{"formula": "CuY3(021) surface", "sg": "No. 62", "xc": "r²SCAN", "vacuum work function [eV]": 3.23}
{"formula": "γ′-Co3Ti(221) surface", "xc": "r²SCAN", "vacuum work function [eV]": 4.45}
{"formula": "Ni4CaP3(001) surface", "sg": "No. 123", "case": "no spin", "xc": "r²SCAN", "vacuum work function [eV]": 2.07}
{"formula": "Zr2MoO6", "sg": "C2/m", "case": "(01-1) surface", "xc": "r²SCAN", "vacuum work function [eV]": 4.63}
{"formula": "PbRh4Mg3(01-15) surface", "sg": "No. 166", "xc": "r²SCAN", "vacuum work function [eV]": 4.12}
{"formula": "Al2Fe3B2(061) surface", "sg": "No. 65", "xc": "r²SCAN", "vacuum work function [eV]": 4.67}
{"formula": "Co13Fe2(02-3) surface", "sg": "No. 2", "xc": "r²SCAN", "vacuum work function [eV]": 5.07}
{"formula": "CoFe2(116) surface", "sg": "No. 139", "xc": "r²SCAN", "vacuum work function [eV]": 4.13}
{"formula": "Mn13Ge2(001) surface", "sg": "No. 2", "xc": "r²SCAN", "vacuum work function [eV]": 3.92}
{"formula": "GaFe4Mn(11-20) surface", "sg": "No. 164", "xc": "r²SCAN", "vacuum work function [eV]": 4.55}
{"formula": "Sc5Se2(010) surface", "sg": "No. 15", "xc": "r²SCAN", "vacuum work function [eV]": 3.44}
{"formula": "MnFeCo2", "sg": "Fm-3m", "case": "(210) surface", "xc": "r²SCAN", "vacuum work function [eV]": 4.13}
{"formula": "delafossite RhPdO2(11-20) surface", "xc": "r²SCAN", "vacuum work function [eV]": 4.59}
{"formula": "ScCoSn", "sg": "Pnma", "case": "(210) surface", "xc": "r²SCAN", "vacuum work function [eV]": 3.91}
{"formula": "SnCuZr(010) surface", "sg": "No. 62", "xc": "r²SCAN", "vacuum work function [eV]": 4.23}
{"formula": "CaPt4Si2", "sg": "P42/mnm", "case": "(201) surface", "xc": "r²SCAN", "vacuum work function [eV]": 4.31}